DFT results

- K3B2Nb3O12 (space group P31m, no. 157): DFT-PBEsol (remark: doubtful) directionally averaged hole effective mass (harmonic mean) 2.994 m₀
- Ti2PbSrO6 (space group I4mm, no. 107): rSCAN directionally averaged hole effective mass (harmonic mean) 0.934 m₀
- GaSc3O6 (space group R3, no. 146), pressurized to 20 GPa: r2SCAN+D3(BJ)-ATM directionally averaged hole effective mass (harmonic mean) 1.077 m₀
- Zr2SrBaO6 (space group P4/mmm, no. 123), applied [100]–[001] shear of +3.6%: DFT (r2SCAN) (remark: doubtful) directionally averaged hole effective mass (harmonic mean) 1.297 m₀
- AuScO2 (space group P63/mmc), +1.5% biaxial strain in the (0001) plane: GLLB-SC directionally averaged hole effective mass (harmonic mean) 0.834 m₀
- MoAsF (space group R3m, no. 160), +0.75% uniaxial deformation along [1-100]: PBE+D3(BJ) (remark: doubtful) directionally averaged hole effective mass (harmonic mean) 1.722 m₀
- YLuO3 (space group R3c), +0.75% uniaxial strain along [11-20]: DFT-PBEsol (remark: doubtful) directionally averaged hole effective mass (harmonic mean) 1.773 m₀
- cubic STO, pressurized to 6 GPa: TASK (remark: doubtful) directionally averaged hole effective mass (harmonic mean) 1.157 m₀
- NbTaLi2O6 (space group C2, no. 5), +2% strain along [010], no Poisson relaxation: DFT-PBE directionally averaged hole effective mass (harmonic mean) 1.530 m₀
- Ga2Al3Sb5 (space group Cm), -4.5% biaxial strain in the (001) plane: PBEsol+D3 directionally averaged hole effective mass (harmonic mean) 0.119 m₀
- Zn5Se4Te (space group I-4m2): DFT-PBEsol directionally averaged hole effective mass (harmonic mean) 0.218 m₀
- ScGaO3 (space group C2/m, no. 12): DFT-PBEsol (remark: doubtful) directionally averaged hole effective mass (harmonic mean) 2.005 m₀
- ordered Sc0.5Ga0.5N (space group R-3m, no. 166), +3% strain along [11-20], no Poisson relaxation: DFT (LDA) directionally averaged hole effective mass (harmonic mean) 0.590 m₀
- marcasite-type ruthenium diarsenide, +1.5% strain along [010], no Poisson relaxation: PBE+SOC (remark: doubtful) directionally averaged hole effective mass (harmonic mean) 0.290 m₀
- HgCd7Se6Te2 (space group Amm2, no. 38): PBE+D3 (remark: doubtful: the gap is so narrow that the bands may be inverted) directionally averaged hole effective mass (harmonic mean) 0.077 m₀
- ordered Ge0.5Si2.5N4 (space group I-4, no. 82), +2% equibiaxial strain in (110), other strain components zero: DFT (LDA) (remark: doubtful) directionally averaged hole effective mass (harmonic mean) 1.360 m₀
- ordered W0.5Mo0.5Te2 (space group Pmma, no. 51): LDA (VWN) (remark: doubtful) directionally averaged hole effective mass (harmonic mean) 1.476 m₀
- ordered Cd0.5Zn0.5Te (space group P-4m2, no. 115), +2.4% equibiaxial strain in (110), other strain components zero: DFT (r2SCAN) directionally averaged hole effective mass (harmonic mean) 0.204 m₀, E_strained − E_unstrained 10.53 meV per atom, mean in-plane normal stress in the tension-positive convention 2.099 GPa
- HfAl2MgO6 (space group P4/mmm, no. 123): DFT (r2SCAN) (remark: doubtful) directionally averaged hole effective mass (harmonic mean) 0.921 m₀
- WMoS2Se2 (space group Pm): r2SCAN+D3(BJ) directionally averaged hole effective mass (harmonic mean) 0.777 m₀
- ordered Mg0.5Zn0.5O (space group C2/m, no. 12): PBE+D3 (remark: doubtful) directionally averaged hole effective mass (harmonic mean) 0.942 m₀
- ordered Cd0.5Hg0.5Cl2 (space group C2/m, no. 12): DFT-PBE directionally averaged hole effective mass (harmonic mean) 1.299 m₀
- diphosphorus triselenide, 2D sheet, uniaxial strain εyy = -1%, y in-plane and ⊥ shortest lattice vector: DFT-PBEsol directionally averaged hole effective mass (harmonic mean) 0.691 m₀, E_strained − E_unstrained 0.541 meV per atom, σ2D (uniaxial, tensile positive) -0.361 N/m
- ordered Sc0.5Al0.5N (space group Pna2_1, no. 33): optB88-vdW directionally averaged hole effective mass (harmonic mean) 0.866 m₀
- Li3SI (space group R3, no. 146): r2SCAN+D4 directionally averaged hole effective mass (harmonic mean) 0.771 m₀, G_Hill 17.20 GPa, polycrystalline Young's modulus (Hill) 42.71 GPa, elastic modulus C11 49.68 GPa, elastic modulus C12 12.74 GPa
- AlGaIn4N6 (space group Cm, no. 8): revPBE directionally averaged hole effective mass (harmonic mean) 0.151 m₀
- Ge3Si7 (space group Cm), -1% biaxial strain in the (100) plane: DFT-PBE directionally averaged hole effective mass (harmonic mean) 0.179 m₀, E_strained − E_unstrained 2.523 meV per atom, mean in-plane normal stress in the tension-positive convention -1.885 GPa
- HfZrPb2O6 (space group Amm2, no. 38): DFT-PBEsol directionally averaged hole effective mass (harmonic mean) 0.573 m₀
- CdCs4AsP (space group R3m, no. 160): r2SCAN+D3(BJ) directionally averaged hole effective mass (harmonic mean) 1.292 m₀
- ordered In0.5Ga0.5Se (space group P-6m2, no. 187), (0001) in-plane biaxial strain of -0.8%: GLLB-SC directionally averaged hole effective mass (harmonic mean) 0.336 m₀
- LaYO3 (space group P3m1): DFT-PBEsol (remark: doubtful) directionally averaged hole effective mass (harmonic mean) 1.134 m₀
- Pb2MgS2Se (space group Imm2, no. 44), +1.5% equibiaxial strain in (100), other strain components zero: optB86b-vdW (remark: doubtful) directionally averaged hole effective mass (harmonic mean) 0.352 m₀